DFT results

We ran MACE-MPA-0 (machine-learned potential) on TaNb3W2Mo2 [#107] and found that its V/N is 17.0 A^3/atom. We ran DFT-r2SCAN on chalcopyrite CdGeAs2 [I-42d] and found that its V/N is 25.3 A^3/atom. When CdMgS2 [Pmn21] is calculated with r2SCAN+D3(BJ)-ATM, the V/N is 23.7 A^3/atom. When SnPb2SiO8 [Immm] is calculated with DFT-PBEsol, the V/N is 12.0 A^3/atom. When Sn2Si3 [Imm2] is calculated with GFN1-xTB (tight binding), the V/N is 26.0 A^3/atom. We ran r2SCAN+D3(BJ) on Ge3Ga3Sb3SeS2 [#157] (+1% uniaxial strain along [11-20]) and found that its V/N is 26.4 A^3/atom. When SrCd2Bi2 [#164] is calculated with HSE12s, the V/N is 32.8 A^3/atom. We ran OFR2 on K2NaIrH6 [Fm-3m] and found that its V/N is 12.6 A^3/atom.